{"compound": "CsNO3-II(11-20)", "system": "outermost layer O (out of 3 O), subsurface O, CsN (out of Cs3N3O2), half a layer of O and 2 O, from the bulk band edges", "method": "HSE06", "CBM depth below vacuum [eV]": 1.6}
{"compound": "rutile-type MnF2(110)", "system": "outermost layer F, subsurface Mn2F2", "method": "r²SCAN+U", "specific surface energy [J/m^2]": 0.6}
{"compound": "C24H18Cu2I2N4O3", "space_group": "C2", "system": "Cu-site vacancy (V_Cu), in equilibrium with the host's decomposition products", "method": "r²SCAN+rVV10 with HSE06 band edges", "remark": "further charges may be stable", "defect formation energy at the valence band maximum (q = -1) [eV]": 1.50}
{"compound": "m-HfO2", "system": "In–La defect pair (In_Hf–La_Hf)", "method": "PBE0", "remark": "the host may rearrange around In_Hf–La_Hf(+2); the host may rearrange around In_Hf(+1); the host may rearrange around La_Hf(+1)", "complex binding energy (positive = bound) for (In_Hf-La_Hf)⁺² formed from In_Hf⁺¹ + La_Hf⁺¹ [eV]": 1.00}
{"compound": "MgSnP2", "space_group": "I-42d", "system": "P vacancy", "method": "r²SCAN with HSE06 band edges", "spectral width of the emission at T = 300 K (h⁺ capture, initial q = -1) [eV]": 0.28}
{"compound": "Cu2Cd0.083Zn0.917GeSe4", "space_group": "I-42m", "system": "random alloy", "method": "r2SCAN", "⟨d_NN(Cd–Se)⟩ [Å]": 2.64, "⟨d_NN(Zn–Se)⟩ [Å]": 2.48}
{"compound": "zircon-type HfSiO4", "system": "Al–H defect pair (Al_Si–H_i)", "method": "HSE06", "complex binding energy (positive = bound) for (Al_Si-H_i)⁺¹ formed from Al_Si⁰ + H_i⁺¹ [eV]": 0.44, "complex binding energy (positive = bound) for (Al_Si-H_i)⁰ formed from Al_Si⁻¹ + H_i⁺¹ [eV]": 0.83, "complex binding energy (positive = bound) for (Al_Si-H_i)⁻² formed from Al_Si⁻¹ + H_i⁻¹ [eV]": -0.26}
{"compound": "monoclinic ZrO2", "space_group": "P21/c", "system": "N–Ta defect pair (N_O–Ta_Zr)", "method": "HSE06", "remark": "N_O–Ta_Zr(+8) may not be converged", "metastable (+8/+7) defect level above the top of the valence band [eV]": 0.34, "metastable (+8/+7) defect level below the bottom of the conduction band [eV]": 4.86}
{"compound": "NaC3H2O3N3·H2O", "space_group": "P-1", "method": "HSE06", "theoretical E_g (1L) [eV]": 6.17}
{"compound": "SrN2(101)", "space_group": "I4/mmm", "system": "outermost layer half a layer of Sr, subsurface N", "method": "r2SCAN", "half the trace of the surface stress tensor (tensile positive) [N/m]": -0.1}
{"compound": "Ga3AlP4", "space_group": "I-42m", "system": "P self-interstitial (P_i), at the allowed chemical potentials that minimize its formation energy", "method": "r²SCAN with HSE06 band edges", "defect formation energy at the valence band maximum (q = +1) [eV]": 2.45, "defect formation energy at the valence band maximum (q = 0) [eV]": 3.57, "defect formation energy at the valence band maximum (q = -1) [eV]": 4.86}
{"compound": "C49 HfGe2", "system": "Ge diffusion via vacancies, path: the easiest that leads in all three directions", "method": "r²SCAN on a learned potential's paths", "migration energy for three-dimensional diffusion [eV]": 1.84}
{"compound": "LaHo3S6", "space_group": "P21/m", "system": "neutral Ho vacancy, site 2e at 0.45 0.25 0.33, Ho-rich", "method": "r2SCAN", "unrelaxed defect formation energy [eV]": 9.91}
{"compound": "K2LiGaF6", "space_group": "Fm-3m", "system": "Ni substitutional on Li (Ni_Li)", "method": "r²SCAN with HSE06 band edges", "remark": "further charges may be stable", "number of unpaired electrons in the +3 charge state": 0.00, "number of unpaired electrons in the +2 charge state": 1, "number of unpaired electrons in the +1 charge state": 2, "number of unpaired electrons in the 0 charge state": 1, "number of unpaired electrons in the -1 charge state": 0.00}
{"compound": "Ce3Ru4Al12", "space_group": "P63/mmc", "system": "Al–Ru exchange defect, charge: 0", "method": "r2SCAN", "swap energy ΔE_swap for two nearby atoms [eV]": 1.37}
{"compound": "Ti2NbSi6(010)", "space_group": "C222", "system": "outermost layer Nb, subsurface 2 Si", "method": "r2SCAN", "work function [eV]": 3.5}
{"compound": "CrWN2", "space_group": "Amm2", "method": "r2SCAN", "theoretical bandgap [eV]": 0.0}
{"compound": "Ca2Sb2O2Se3(100)", "space_group": "C2/m", "system": "outermost layer half a layer of Se, subsurface Ca, from the bulk band edges", "method": "HSE06", "CBM depth below vacuum [eV]": 3.6}
{"compound": "Ga3VO7", "space_group": "R3m", "system": "(11-20) surface, ending in GaO over O", "method": "r2SCAN", "E − E_VBM of occupied surface states [eV]": 0.85, "half the trace of the surface stress tensor (tensile positive) [N/m]": 5.1}
{"compound": "Zn2Ge2As3P", "space_group": "C2", "method": "r2SCAN", "enthalpy of formation [eV/atom]": -0.2}
{"compound": "Ca3Ga2Ge4O14(100)", "space_group": "C2", "system": "outermost layer O, subsurface Ca, from the bulk band edges", "method": "r2SCAN", "IP [eV]": 7.7}
{"compound": "ZnTe", "space_group": "P63mc", "system": "Te self-interstitial (Te_i)", "method": "r²SCAN+rVV10 with HSE06 band edges", "E_ZPL (hole capture, initial charge -2) [eV]": 1.82, "relaxation energy for hole capture in charge state -2 [eV]": 0.58, "E_em (radiative h⁺ capture, initial charge -2) [eV]": 1.24, "spectral width of the emission at T = 300 K (h⁺ capture, initial q = -2) [eV]": 0.41}
{"compound": "CuSeO4(10-1)", "space_group": "P21/m", "system": "outermost layer half a layer of Cu, subsurface O, from the bulk band edges", "method": "r2SCAN", "IP [eV]": 7.4}
{"compound": "Bi0.75La0.25VO4", "space_group": "I41/amd", "system": "chemically disordered alloy", "method": "r2SCAN", "energy of mixing [meV per atom]": 2.0, "ΔH_mix/[x(1 − x)] [eV per shared site]": 0.064, "D_calc [g/cc]": 5.83, "(V − V_Vegard)/V_Vegard [%]": 0.1}